DFT results

Task: estimate the RPBE on rescaled r2SCAN geometries result for the B-C pair (interstitial B and interstitial C) in Cu (Fm-3m) (108-site supercell) (remark: not checked against measurements; the lone B has another site of nearly the same energy; only an order of magnitude, with no vibrational entropy).
Answer: base-10 logarithm of the mass-action constant for pair formation at 100 °C (dilute solution, concentrations per host atom) 5.5 and base-10 logarithm of the mass-action constant for pair formation at 400 °C (dilute solution, concentrations per host atom) 3.6